Computed values

Calculations on MgNiFe4O8 [C2/m] with r2SCAN+U yield a V_zz(Mg) of 0.30 ×10²¹ V/m², an EFG asymmetry parameter η at the Mg site of 0.32, an absolute value of the nuclear quadrupole coupling constant of magnesium of 1.45 MHz, a highest-frequency Mg NQR line of 0.427 MHz, a V_zz(Ni) of 1.83 ×10²¹ V/m² and an EFG asymmetry parameter η at the Ni site of 0.02.

With DFT (r2SCAN), we obtain for Au3Y2Zn9 [Cmcm, No. 63] a 4d-projected local density of states at the Fermi level per eV per yttrium atom of 1.25, a 5d-projected local density of states at the Fermi level per eV per gold atom of 0.067 and a 3d-projected local density of states at the Fermi level per eV per zinc atom of 0.010.

Calculations on Br2I2Pa [Pbam, No. 55] with r2SCAN+rVV10 yield an electron DOS mass m_de of 12 m_e, an electron effective density of states (Nc) at 300 K of 1.1e+21 per cm³, a splitting between the lowest CB and the next like-spin CB of 0.00 eV, an energy separation to the opposite-spin conduction band minimum of 0.45 eV, a hole eff. mass of 0.53 m_e and a density-of-states mass m_d* for holes of 2.5 m_e.

With DFT (r2SCAN), we obtain for Ga2RhY6 [P-62m, No. 189] a nearest-neighbour Y–Ga distance of 2.95 angstrom and a nearest-neighbour Y–Rh distance of 2.96 angstrom.

Calculations on Cs2Ga6Ge3Te14 [P-3m1, No. 164] with r2SCAN+rVV10 shifted to the HSE06 gap yield a static refractive index n(0) of 2.89, an optical dielectric constant of 8.35, an index of refraction at 589 nm of 3.40, an optical birefringence (λ → ∞) of 0.121, a birefringence at a wavelength of 589 nm of 0.160 and an absorption threshold for vertical transitions at α = 1 μm⁻¹ of 1.82 eV.

With r2SCAN+U shifted to the HSE06 gap, we obtain for F6GaRbV [P312, No. 149] a static refractive index n(0) of 1.42, an optical dielectric constant of 2.01, an index of refraction at 589 nm of 1.43, an optical birefringence (λ → ∞) of 0.008, a birefringence at a wavelength of 589 nm of 0.008 and an Abbe number V_d of 71.

Calculations on Ag2Zn2F7 [P-1] with DFT (r2SCAN) yield an elastic constant C24 of -7.0 GPa, an elastic constant C25 of 9.5 GPa, an elastic constant C26 of -20.6 GPa, an elastic constant C34 of -1.4 GPa, an elastic constant C35 of 3.9 GPa and an elastic constant C36 of -17.1 GPa.

Calculations on Mo4Ta5Zn [P4/mmm, No. 123] with DFT (r2SCAN) yield a plasma frequency of 5.12 eV, a √⟨v_F²⟩ of 5.47 ×10⁵ m/s, a product of resistivity and mean free path of 11.2 ×10⁻¹⁶ Ω m², a minimum unscreened plasma frequency of 3.37 eV, an ω_p,max of 5.79 eV and a ρ_0λ along the best axis of 8.79 ×10⁻¹⁶ Ω m².

With DFT (r2SCAN), we obtain for KVP2S7 [C2] a largest spin magnetic moment in an atom-centered sphere of 1.70 Bohr magnetons.

With DFT (r2SCAN), we obtain for AgF5Na [C2/c, No. 15] a mean atoms-in-molecules (AIM) basin volume for Na of 8.9 Å^3, a mean atoms-in-molecules (AIM) basin volume for Ag of 10.8 Å^3 and a mean atoms-in-molecules (AIM) basin volume for F of 16.9 Å^3.

Calculations on the 121Sb Mössbauer spectrum of Sr2GeSbAs [P21/m] with r2SCAN+rVV10 yield a chemical isomer shift of antimony with respect to InSb of -0.06 mm/s, a Sb quadrupole coupling constant of 11.47 mm/s, a V_zz(Sb) of -26.2 ×10²¹ V/m² and an EFG asymmetry parameter η at the Sb site of 0.78.

Calculations on Hf4MoPd3 [P4/mmm, No. 123] with DFT (r2SCAN) yield a mean atoms-in-molecules (AIM) basin volume for Hf of 14.4 Å^3, a mean atoms-in-molecules (AIM) basin volume for Mo of 21.1 Å^3 and a mean atoms-in-molecules (AIM) basin volume for Pd of 22.0 Å^3.